Computed values

| Crystal | Space group | Functional | Plasma frequency [eV] | Rms Fermi velocity [×10⁵ m/s] | Resistivity times mean free path [×10⁻¹⁶ Ω m²] | Lowest plasma frequency [eV] | Highest plasma frequency [eV] | Resistivity times mean free path along best axis [×10⁻¹⁶ Ω m²] |
|---|---|---|---|---|---|---|---|---|
| Zr3PdS | Cmcm | r2SCAN | 3.04 | 3.13 | 17.9 | 2.42 | 3.78 | 13.1 |
| Ti2Nb4Zn3C3 | C2/c | r2SCAN | 2.36 | 2.29 | 22.1 | 2.20 | 2.58 | 17.6 |